Simulation summary

With r2SCAN+rVV10, we obtain for the reaction H2O → OH* + H* (dissociative adsorption) on bare α-quartz SiO2(0001), closed by siloxane bridges (1.44 nm² cell) (remark: the saddle covers only part of the step; charges from the smooth valence density) a net Bader charge of the reacting Si at the TS of 3.26 e and a net Bader charge of the reacting H at the TS of 0.70 e. With LAK on r2SCAN geometries, we obtain for an O atom (neighbours In at 2.06 Å (which has 5 O), In at 2.12 Å (5 O), In at 2.20 Å (6 O); 2.49 Å from the defect) at interstitial H (charge -1; as H on metal; nearest metals Zn at 1.7 Å, In at 1.8 Å, In at 2.8 Å, Ga at 3.3 Å and Zn at 3.5 Å) in a-InGaZnO4 model prepared by cooling at 3 K/ps (remark: such values missed their lab check; a learned potential made the glass; usually not the lowest form at this charge) a nuclear quadrupole coupling constant C_Q of ¹⁷O of 5.55 MHz and a η (EFG) of 0.26.